[r²SCAN, against HSE06's band edges] CaH(BH4) (Pmn21), H vacancy: defect's donor level, below the conduction-band bottom = 2.33 eV, defect's acceptor level, above the valence-band top = 3.53 eV, defect's deepest level, from the nearer band edge = 2.33 eV